Crystal	Symmetry	Theory	Result
La2SeCl2	R-3m	r2SCAN+rVV10	field gradient Vzz (Cl) -1.48 ×10²¹ V/m²; field gradient's asymmetry (Cl) 0.00; quadrupole coupling size (Cl) 2.91 MHz; highest NQR line (Cl) 1.46 MHz
Na6Ca3P4S16	R3m	DFT-r2SCAN	field gradient Vzz (Na) -0.77 ×10²¹ V/m²; field gradient's asymmetry (Na) 0.73; quadrupole coupling size (Na) 1.92 MHz; highest NQR line (Na) 1.04 MHz; field gradient Vzz (Ca) -2.83 ×10²¹ V/m²; field gradient's asymmetry (Ca) 0.83
C15H12AgN3O3S	P-1	r2SCAN+rVV10	field gradient Vzz (Ag) -16.4 ×10²¹ V/m²; field gradient's asymmetry (Ag) 0.18; field gradient Vzz (S) -21.2 ×10²¹ V/m²; field gradient's asymmetry (S) 0.88; quadrupole coupling size (S) 35.6 MHz; highest NQR line (S) 20.0 MHz
S8O	Pca2_1	r2SCAN+rVV10	field gradient Vzz (O) 12.3 ×10²¹ V/m²; field gradient's asymmetry (O) 0.17; quadrupole coupling size (O) 7.59 MHz; highest NQR line (O) 2.27 MHz
Y2Ni4Ge3Si	P-4m2	DFT-r2SCAN	field gradient Vzz (Y) 2.12 ×10²¹ V/m²; field gradient's asymmetry (Y) 0.29; field gradient Vzz (Si) -3.23 ×10²¹ V/m²; field gradient's asymmetry (Si) 0.00
Y2MgAg2	P4/mbm	DFT-r2SCAN	field gradient Vzz (Y) -2.73 ×10²¹ V/m²; field gradient's asymmetry (Y) 0.92; field gradient Vzz (Mg) 1.18 ×10²¹ V/m²; field gradient's asymmetry (Mg) 0.00; quadrupole coupling size (Mg) 5.66 MHz; highest NQR line (Mg) 1.70 MHz
Cs2KAuF6	Fm-3m	DFT-r2SCAN	field gradient Vzz (F) 13.1 ×10²¹ V/m²; field gradient's asymmetry (F) 0.00
SrAlSiN3	P2_1	DFT-r2SCAN	field gradient Vzz (Sr) -3.68 ×10²¹ V/m²; field gradient's asymmetry (Sr) 0.44; quadrupole coupling size (Sr) 27.2 MHz; highest NQR line (Sr) 4.45 MHz; field gradient Vzz (Al) 1.28 ×10²¹ V/m²; field gradient's asymmetry (Al) 0.65
VPd2Au	Cmcm	DFT-r2SCAN	field gradient Vzz (V) 1.34 ×10²¹ V/m²; field gradient's asymmetry (V) 0.81; quadrupole coupling size (V) 1.69 MHz; highest NQR line (V) 0.337 MHz; field gradient Vzz (Pd) 3.89 ×10²¹ V/m²; field gradient's asymmetry (Pd) 0.53
Nb3VSn2C2	P3m1	DFT-r2SCAN	field gradient Vzz (V) 0.90 ×10²¹ V/m²; field gradient's asymmetry (V) 0.00; quadrupole coupling size (V) 1.13 MHz; highest NQR line (V) 0.243 MHz
K4SnSiS6	P1	r2SCAN+rVV10	field gradient Vzz (Sn) -13.9 ×10²¹ V/m²; field gradient's asymmetry (Sn) 0.93; field gradient Vzz (Si) -3.54 ×10²¹ V/m²; field gradient's asymmetry (Si) 0.82
BaYPdSe3	P2_1/m	r2SCAN+rVV10	field gradient Vzz (Ba) -3.62 ×10²¹ V/m²; field gradient's asymmetry (Ba) 0.82; quadrupole coupling size (Ba) 20.6 MHz; highest NQR line (Ba) 11.4 MHz; field gradient Vzz (Y) 1.60 ×10²¹ V/m²; field gradient's asymmetry (Y) 0.24
Ca3MgSn	Cmcm	DFT-r2SCAN	field gradient Vzz (Mg) 0.65 ×10²¹ V/m²; field gradient's asymmetry (Mg) 0.05; quadrupole coupling size (Mg) 3.14 MHz; highest NQR line (Mg) 0.942 MHz; field gradient Vzz (Sn) -7.95 ×10²¹ V/m²; field gradient's asymmetry (Sn) 0.43
C8H20Cu3N2O14P4	P-1	r2SCAN+rVV10	field gradient Vzz (N) -3.00 ×10²¹ V/m²; field gradient's asymmetry (N) 0.88; quadrupole coupling size (N) 1.48 MHz; highest NQR line (N) 1.44 MHz
InTaF6	Fm-3m	DFT-r2SCAN	field gradient Vzz (In) 0.00 ×10²¹ V/m²; field gradient Vzz (Ta) 0.00 ×10²¹ V/m²; field gradient Vzz (F) 4.86 ×10²¹ V/m²; field gradient's asymmetry (F) 0.00
Y3ScSe6	R-3	r2SCAN+rVV10	field gradient Vzz (Y) -4.61 ×10²¹ V/m²; field gradient's asymmetry (Y) 0.41
RbAgCoBr4	P21/m	r2SCAN+U+rVV10	field gradient Vzz (Co) 0.54 ×10²¹ V/m²; field gradient's asymmetry (Co) 0.70; quadrupole coupling size (Co) 5.50 MHz; highest NQR line (Co) 1.12 MHz
Ta4WC5	R-3m	DFT-r2SCAN	field gradient Vzz (W) -6.22 ×10²¹ V/m²; field gradient's asymmetry (W) 0.00
SnAs2Te4	R-3m	r2SCAN+rVV10	field gradient Vzz (Sn) 0.008 ×10²¹ V/m²; field gradient's asymmetry (Sn) 0.00; field gradient Vzz (As) -1.00 ×10²¹ V/m²; field gradient's asymmetry (As) 0.00; quadrupole coupling size (As) 7.54 MHz; highest NQR line (As) 3.77 MHz
Cs4AuIBr2	P2/m	r2SCAN+rVV10	field gradient Vzz (I) -0.85 ×10²¹ V/m²; field gradient's asymmetry (I) 0.81; quadrupole coupling size (I) 14.1 MHz; highest NQR line (I) 3.86 MHz
Sn3SeS2	P-3m1	r2SCAN+rVV10	field gradient Vzz (Se) 3.11 ×10²¹ V/m²; field gradient's asymmetry (Se) 0.00; field gradient Vzz (S) -0.73 ×10²¹ V/m²; field gradient's asymmetry (S) 0.00; quadrupole coupling size (S) 1.22 MHz; highest NQR line (S) 0.612 MHz
AgCuZrSe3	P2_1/m	DFT-r2SCAN	field gradient Vzz (Ag) 8.31 ×10²¹ V/m²; field gradient's asymmetry (Ag) 0.03; field gradient Vzz (Cu) -0.79 ×10²¹ V/m²; field gradient's asymmetry (Cu) 0.54; quadrupole coupling size (Cu) 4.22 MHz; highest NQR line (Cu) 2.21 MHz
V4Fe4Ir5	I4/m	DFT-r2SCAN	field gradient Vzz (V) -1.74 ×10²¹ V/m²; field gradient's asymmetry (V) 0.55; quadrupole coupling size (V) 2.18 MHz; highest NQR line (V) 0.453 MHz; field gradient Vzz (Fe) 3.19 ×10²¹ V/m²; field gradient's asymmetry (Fe) 0.36
TlSrYCl6	P-31c	r2SCAN+rVV10	field gradient Vzz (Tl) 2.49 ×10²¹ V/m²; field gradient's asymmetry (Tl) 0.00; field gradient Vzz (Sr) 2.41 ×10²¹ V/m²; field gradient's asymmetry (Sr) 0.00; quadrupole coupling size (Sr) 17.8 MHz; highest NQR line (Sr) 2.97 MHz
AgHgI2	P-1	r2SCAN+rVV10	field gradient Vzz (Ag) 1.39 ×10²¹ V/m²; field gradient's asymmetry (Ag) 0.88
SrZnSb	C2/m	r2SCAN+rVV10	field gradient Vzz (Sr) 1.94 ×10²¹ V/m²; field gradient's asymmetry (Sr) 0.84; quadrupole coupling size (Sr) 14.3 MHz; highest NQR line (Sr) 2.25 MHz; field gradient Vzz (Zn) 4.81 ×10²¹ V/m²; field gradient's asymmetry (Zn) 0.73
Cr4GeAsN2	P-6m2	DFT-r2SCAN	field gradient Vzz (Ge) -16.7 ×10²¹ V/m²; field gradient's asymmetry (Ge) 0.00; quadrupole coupling size (Ge) 79.0 MHz; highest NQR line (Ge) 13.2 MHz; field gradient Vzz (As) -7.51 ×10²¹ V/m²; field gradient's asymmetry (As) 0.00
C11H10CrO3	P21/m	r2SCAN+rVV10	field gradient Vzz (Cr) 3.67 ×10²¹ V/m²; field gradient's asymmetry (Cr) 0.10; quadrupole coupling size (Cr) 13.3 MHz; highest NQR line (Cr) 6.66 MHz
Ce2SF4	R-3m	r2SCAN+U	field gradient Vzz (S) -1.21 ×10²¹ V/m²; field gradient's asymmetry (S) 0.12; quadrupole coupling size (S) 2.02 MHz; highest NQR line (S) 1.01 MHz
YHfNi2Al4	Amm2	DFT-r2SCAN	field gradient Vzz (Y) 5.37 ×10²¹ V/m²; field gradient's asymmetry (Y) 0.97; field gradient Vzz (Hf) -18.0 ×10²¹ V/m²; field gradient's asymmetry (Hf) 0.35; quadrupole coupling size (Hf) 1469 MHz; highest NQR line (Hf) 311 MHz
KPb2LaCl8	Pmmm	r2SCAN+rVV10	field gradient Vzz (K) 0.55 ×10²¹ V/m²; field gradient's asymmetry (K) 0.48; quadrupole coupling size (K) 0.806 MHz; highest NQR line (K) 0.418 MHz; field gradient Vzz (Pb) -7.97 ×10²¹ V/m²; field gradient's asymmetry (Pb) 0.90
AgMg2GaSe4	I-42m	r2SCAN+rVV10	field gradient Vzz (Ga) -0.46 ×10²¹ V/m²; field gradient's asymmetry (Ga) 0.00; quadrupole coupling size (Ga) 1.92 MHz; highest NQR line (Ga) 0.959 MHz; field gradient Vzz (Se) 17.2 ×10²¹ V/m²; field gradient's asymmetry (Se) 0.07